Computed values

formula & case & method & remark & a$_{iso}$(²⁷Al) [MHz] & ²⁷Al anisotropic hyperfine constant b (A∥ = a + 2b) [MHz] \\
\hline
w-AlN & scandium-vacancy pair (Sc$_\text{Al}$–V$_\text{N}$), charge -1, spin 1, about Cs symmetry, nucleus: Al with 4 N at 1.89 to 1.90 Å, 4.84 Å from the atom with the most spin & PBEsol on HSE06 geometries & the isotropic part lacks core polarization & 7.88 & 0.65 \\